Calculated properties

DFT (r2SCAN) gives Au in Fm-3m a bulk modulus B of 155 GPa. As measured, it has a bulk modulus of 165 GPa.